{"compound": "isolated system of one neutral iron atom and one neutral yttrium atom", "system": "lowest state found, V(r)/(Z_1Z_2e²/4πε_0r)", "method": "scalar-relativistic r2SCAN", "remark": "not checked against measurements", "Coulomb screening function at an internuclear distance of 1.2 Å": 0.00272, "Coulomb screening function at an internuclear distance of 1.3 Å": 0.00162, "Coulomb screening function at an internuclear distance of 1.4 Å": 0.000889, "Coulomb screening function at an internuclear distance of 1.5 Å": 0.000419, "Coulomb screening function at an internuclear distance of 1.6 Å": 0.000139, "Coulomb screening function at an internuclear distance of 1.8 Å": -0.000160}
{"compound": "isolated system of one neutral cobalt atom and one neutral niobium atom", "system": "lowest state found, V(r)/(Z_1Z_2e²/4πε_0r)", "method": "scalar-relativistic r2SCAN", "remark": "not checked against measurements; r2SCAN's free Co atom has a configuration that isn't the lowest in CCSD(T)", "Coulomb screening function at an internuclear distance of 0.9 Å": 0.00944, "Coulomb screening function at an internuclear distance of 1 Å": 0.00614, "Coulomb screening function at an internuclear distance of 1.1 Å": 0.00394, "Coulomb screening function at an internuclear distance of 1.2 Å": 0.00244, "Coulomb screening function at an internuclear distance of 1.3 Å": 0.00142, "Coulomb screening function at an internuclear distance of 1.4 Å": 0.000741}
{"compound": "isolated system of one neutral lithium atom and one neutral zinc atom", "system": "lowest state found, V(r)/(Z_1Z_2e²/4πε_0r)", "method": "scalar-relativistic r2SCAN", "remark": "not checked against measurements", "Coulomb screening function at an internuclear distance of 0.7 Å": 0.0389, "Coulomb screening function at an internuclear distance of 0.8 Å": 0.0273, "Coulomb screening function at an internuclear distance of 0.9 Å": 0.0197, "Coulomb screening function at an internuclear distance of 1 Å": 0.0146, "Coulomb screening function at an internuclear distance of 1.1 Å": 0.0112, "Coulomb screening function at an internuclear distance of 1.2 Å": 0.00872}
{"compound": "an isolated pair of neutral Ne and Hf atoms", "system": "lowest electronic state found, the interaction energy over the bare nuclei's repulsion", "method": "scalar-relativistic r2SCAN", "remark": "not checked against measurements; lacks spin-orbit coupling, which matters here", "Coulomb screening function at an internuclear distance of 0.8 Å": 0.0147, "Coulomb screening function at an internuclear distance of 0.9 Å": 0.0102, "Coulomb screening function at an internuclear distance of 1 Å": 0.00726, "Coulomb screening function at an internuclear distance of 1.1 Å": 0.00517, "Coulomb screening function at an internuclear distance of 1.2 Å": 0.00364, "Coulomb screening function at an internuclear distance of 1.3 Å": 0.00254}
{"compound": "isolated system of one neutral zirconium atom and one neutral bismuth atom", "system": "lowest state found, V(r)/(Z_1Z_2e²/4πε_0r)", "method": "scalar-relativistic r2SCAN", "remark": "not checked against measurements", "Coulomb screening function at an internuclear distance of 0.35 Å": 0.0814, "Coulomb screening function at an internuclear distance of 0.4 Å": 0.0641, "Coulomb screening function at an internuclear distance of 0.45 Å": 0.0505, "Coulomb screening function at an internuclear distance of 0.5 Å": 0.0403, "Coulomb screening function at an internuclear distance of 0.6 Å": 0.0268, "Coulomb screening function at an internuclear distance of 0.7 Å": 0.0184}
{"compound": "isolated system of one neutral zinc atom and one neutral lead atom", "system": "lowest state found, V(r)/(Z_1Z_2e²/4πε_0r)", "method": "scalar-relativistic r2SCAN", "remark": "not checked against measurements; lacks spin-orbit coupling, which matters here", "Coulomb screening function at an internuclear distance of 1.1 Å": 0.00407, "Coulomb screening function at an internuclear distance of 1.2 Å": 0.00281, "Coulomb screening function at an internuclear distance of 1.3 Å": 0.00194, "Coulomb screening function at an internuclear distance of 1.4 Å": 0.00134, "Coulomb screening function at an internuclear distance of 1.5 Å": 0.000922, "Coulomb screening function at an internuclear distance of 1.6 Å": 0.000628}
{"compound": "isolated system of one neutral calcium atom and one neutral platinum atom", "system": "lowest state found, V(r)/(Z_1Z_2e²/4πε_0r)", "method": "scalar-relativistic r2SCAN", "remark": "not checked against measurements; lacks spin-orbit coupling, which matters here", "Coulomb screening function at an internuclear distance of 1.6 Å": 0.000312, "Coulomb screening function at an internuclear distance of 1.8 Å": -0.000111, "Coulomb screening function at an internuclear distance of 2 Å": -0.000319}
{"compound": "isolated system of one neutral iron atom and one neutral gallium atom", "system": "lowest state found, V(r)/(Z_1Z_2e²/4πε_0r)", "method": "scalar-relativistic r2SCAN", "remark": "not checked against measurements", "Coulomb screening function at an internuclear distance of 0.6 Å": 0.0350, "Coulomb screening function at an internuclear distance of 0.7 Å": 0.0241, "Coulomb screening function at an internuclear distance of 0.8 Å": 0.0169, "Coulomb screening function at an internuclear distance of 0.9 Å": 0.0116, "Coulomb screening function at an internuclear distance of 1 Å": 0.00795, "Coulomb screening function at an internuclear distance of 1.1 Å": 0.00545}
{"compound": "isolated system of one neutral technetium atom and one neutral cesium atom", "system": "lowest state found, V(r)/(Z_1Z_2e²/4πε_0r)", "method": "scalar-relativistic r2SCAN", "remark": "not checked against measurements", "Coulomb screening function at an internuclear distance of 0.8 Å": 0.0154, "Coulomb screening function at an internuclear distance of 0.9 Å": 0.0111, "Coulomb screening function at an internuclear distance of 1 Å": 0.00801}
{"compound": "isolated system of one neutral gallium atom and one neutral technetium atom", "system": "lowest state found, V(r)/(Z_1Z_2e²/4πε_0r)", "method": "scalar-relativistic r2SCAN", "remark": "not checked against measurements", "Coulomb screening function at an internuclear distance of 0.7 Å": 0.0220, "Coulomb screening function at an internuclear distance of 0.8 Å": 0.0150, "Coulomb screening function at an internuclear distance of 0.9 Å": 0.0105}
{"compound": "isolated system of one neutral helium atom and one neutral aluminum atom", "system": "lowest state found, V(r)/(Z_1Z_2e²/4πε_0r)", "method": "scalar-relativistic r2SCAN", "remark": "not checked against measurements", "Coulomb screening function at an internuclear distance of 2 Å": 0.00254, "Coulomb screening function at an internuclear distance of 2.2 Å": 0.00171, "Coulomb screening function at an internuclear distance of 2.4 Å": 0.00111, "Coulomb screening function at an internuclear distance of 2.6 Å": 0.000696, "Coulomb screening function at an internuclear distance of 2.8 Å": 0.000429}
{"compound": "an isolated pair of neutral Ag and Pb atoms", "system": "lowest electronic state found, the interaction energy over the bare nuclei's repulsion", "method": "scalar-relativistic r2SCAN", "remark": "not checked against measurements; lacks spin-orbit coupling, which matters here", "Coulomb screening function at an internuclear distance of 1.2 Å": 0.00302, "Coulomb screening function at an internuclear distance of 1.3 Å": 0.00212, "Coulomb screening function at an internuclear distance of 1.4 Å": 0.00147, "Coulomb screening function at an internuclear distance of 1.5 Å": 0.00101, "Coulomb screening function at an internuclear distance of 1.6 Å": 0.000687, "Coulomb screening function at an internuclear distance of 1.8 Å": 0.000288}